crystal & space group & system & functional & remark & formation energy [eV] \\
\hline
triclinic K$_3$H$_2$GeNO$_3$ & P-1 & neutral N vacancy, supercell size: 40 atoms, reference: pure elements & PET-OMat-S (machine-learned potential) & - & 1.9 \\
orthorhombic Rh$_3$Ni & Pmmm & neutral antisite Ni on the Rh sublattice (next to 2 Ni and 10 Rh), supercell of 32 atoms, under rhodium-rich conditions & r2SCAN meta-GGA & doubtful: the cells may differ in a second way, such as a distortion that only some of them made, so their differences needn't come from the stated change & -0.5 \\
monoclinic Sc$_6$IrAg$_5$ & C2/m & neutral antisite Ir on the Ag sublattice (site 2 of 3), supercell size: 36 atoms, reference: pure elements & r2SCAN meta-GGA & - & -1.8 \\
tetragonal Pt$_2$NiGa & P4/mmm & neutral Pt vacancy, supercell size: 32 atoms, reference: pure elements & DFT-LDA & doubtful: it includes the strain energy of another functional's geometry & 1.9 \\
rhombohedral BaPd$_2$Bi$_3$ & R-3m & neutral N at an interstitial site, supercell size: 24 atoms, reference: pure elements & GGA-PBEsol & - & 3.0 \\
rhombohedral MgSc$_2$GeO$_6$ & R3 & neutral interstitial O, supercell size: 40 atoms, reference: pure elements & r2SCAN meta-GGA & - & 1.9 \\
hexagonal ScRu$_6$P$_4$ & P-6m2 & neutral H at an interstitial site, supercell size: 33 atoms, reference: pure elements & r²SCAN+SOC & doubtful: it includes the strain energy of another functional's geometry & 0.4 \\
alpha-lithium antimonide & - & neutral interstitial Sb, Sb-rich chemical potentials, 24 atoms per supercell, biaxial ε$_∥$ = +2.4% in (0001) & GGA-PBEsol & - & 0.8 \\